Simulation summary

Formula	System	Theory	Remark	Result
the gas-phase dissociative electron attachment e⁻ + SiMe(OH) → SiMe + OH⁻	-	B2GP-PLYP-D3(BJ)//ωB97X-D3(BJ)	not checked against measurements	thermochemical threshold energy at 0 K 3.46 eV
amorphous InGaZnO4	Zn atom (bonded to 5 O; 2.93 Å from the defect) at an O vacancy holding one H (charge -1; as H on metal; the missing O was bonded to 2 In and 1 Zn; nearest metals In at 2.0 Å, In at 2.1 Å, Zn at 2.4 Å, Ga at 2.8 Å and Ga at 2.9 Å)	r²SCAN	such values missed their lab check; a learned potential made the glass; metals trap two of the electrons, and in HSE06 such forms are almost never as stable as charge +1	quadrupole coupling C_Q of ⁶⁷Zn 24.3 MHz; field-gradient asymmetry η 0.06